Computed values

We ran B2GP-PLYP-D3(BJ)//ωB97X-D3(BJ) on the gas-phase dissociative ionization e⁻ + GeF4(thf) → GeF4⁺ + THF + 2 e⁻ (thf: tetrahydrofuran) (remark: not checked against measurements) and found that its 0 K thermochemical limit for the reaction is 15.55 eV.

When perovskite-type SrTiO3 with 1 Sr on the Ti sublattice and 1 vacancy on the O sublattice per 8 formula units (lowest-energy config. found, stress = 0, SG P1, pseudocubic a ≤ b ≤ c) is calculated with DFT-PBEsol (remark: not checked against measurements; the cell is polar, so this may be a frozen ferroelectric's response; omits the quantum motion that keeps real SrTiO3 non-polar; includes local shifts around the defects), the P_ion (formal charges) is 30.4 μC/cm².

We ran HSE06 on r²SCAN geometries on a Zn atom (neighbours O at 1.85, 1.86 and 1.92 Å; nearest metal Zn at 3.07 Å; 2.48 Å from the defect) at an O vacancy (charge +1; the missing O was bonded to 1 In and 3 Zn; nearest metals Zn at 1.9 Å, Zn at 2.4 Å, In at 2.4 Å, Zn at 2.5 Å and In at 3.3 Å) in amorphous In-Zn oxide (In:Zn = 2:1) (remark: not checked against measurements; a learned potential made the glass; the isotropic part lacks core polarization; this form is never the stable one in HSE06) and found that its isotropic ⁶⁷Zn hyperfine coupling constant is 26.2 MHz, its ⁶⁷Zn hyperfine tensor eigenvalue closest to zero is 22.0 MHz, its intermediate-magnitude principal value of the ⁶⁷Zn hyperfine tensor is 22.6 MHz and its ⁶⁷Zn HFC tensor principal value of greatest magnitude is 34.1 MHz.

When P42/nmc-phase HfO2 (tetragonal) (epitaxially strained to the (101) plane of the polar phase at -1% biaxial strain, in its own lowest-energy orientation) is calculated with r²SCAN+rVV10, the Bader charge of Hf (average) is 2.74 e and the Bader charge of O (average) is -1.37 e.

We ran LAK on N replacing O in the W(110) / a-SiO2 / W(110) stack with 1.8 O atoms per nm² in excess (interface 1, 1.3 Å from the electrode's outermost plane, site bonded to 1 Si and 2 W, 8.8×10¹³ /cm²) (remark: one site in one model; only its sign was checked against measurements) and found that its change in n-type Schottky barrier height, ΔSBH_n (positive with rising EWF) is -0.01 eV.

We ran PBE0-D3(BJ)//ωB97X-D3(BJ) on the polar dissociation of an isolated ZrCl3(NSi2H6) molecule by electron impact to isomerized ZrCl2(NSi2H6)⁺ and Cl⁻ (remark: not checked against measurements) and found that its 0 K thermochemical limit for the reaction is 7.82 eV.

We ran r²SCAN on HSE06 geometries on the complex formed by N on the O site and the O vacancy in tetragonal rutile tin(IV) oxide (charge +2, spin 1/2, about C2v symmetry, nucleus: N with 3 Sn at 2.07 to 2.25 Å, part of the defect and with the most spin) (remark: in a test radical the isotropic part was over 25% off the all-electron value) and found that its ¹⁴N isotropic hyperfine coupling constant is 61.4 MHz and its ¹⁴N anisotropic hyperfine constant b (A∥ = a + 2b) is 41.9 MHz.

When CH3NCH2 adsorbed on Ir(111) is calculated with optB88-vdW//rev-vdW-DF2 (remark: the same calculation in rev-vdW-DF2 missed its lab check on binding energies), the harmonic Gibbs free energy of adsorption at 10 Pa and 200 °C is -0.48 eV, the harmonic Gibbs free energy of adsorption at 10 Pa and 300 °C is -0.20 eV and the harmonic Gibbs free energy of adsorption at 10 Pa and 400 °C is 0.08 eV.

When the reaction Zr* + 4 F* + 2 CH3OH(g) → Zr vacancy + ZrF2(OCH3)2(g) + 2 HF(g) at a top Zr atom (originally bonded to already come out onto the surface, 6.4 Å from its site, and has 6 F) on fluorinated (-111) surface of monoclinic ZrO2 with 18.0 F atoms per nm² (1.33 nm² cell of a rebuilt version of the surface) is calculated with HSE06-D3(BJ)//r²SCAN+rVV10 (remark: r2SCAN+rVV10 missed its lab check on which materials etch; the surface has many rebuilt forms, and lower ones may exist; the surface is metastable, as it has a lower form), the overall reaction energy per removed atom is 3.19 eV.

We ran r²SCAN+rVV10 on antipolar orthorhombic (Pbca) ZrO2 with Sm on 6.25% of the cation sites and compensating vacancies on 1.56% of the O sites (stress-free, one quasi-random Zr30Sm2O63 cell) and found that its crystal volume per cation-sublattice site is 34.15 Å^3.

When ZrO2, tetragonal, S.G. P42/nmc, 25% of cation sites occupied by Sn (no applied stress, one SQS realization with cell contents Zr24Sn8O64) is calculated with r²SCAN+rVV10 (remark: not checked against measurements; the tetragonal cell is distorted, and is tetragonal only on average), the orientationally averaged ε∞ is 4.88.

We ran HSE06-D3//r²SCAN+rVV10 on SOCl2 on clean monoclinic ZrO2(-111) (non-dissociative adsorption, θ = 0.75 nm⁻²) (remark: not checked against measurements; at best metastable, as a reacted form is lower in r2SCAN+rVV10) and found that its ΔE_ads (negative means binding) is -1.30 eV.